{"formula": "cubic Ba3NAs", "sg": "Pm-3m", "xc": "r²SCAN", "remark": "doubtful: two programs disagree under PBEsol", "lowest optical phonon at the zone centre (negative if imaginary) [cm⁻¹]": -187.2}
{"formula": "monoclinic ordered AlSb0.25P0.25As0.5", "sg": "Pm", "xc": "PET-OMat-S (machine-learned potential)", "lowest optical phonon at the zone centre (negative if imaginary) [cm⁻¹]": 50.98}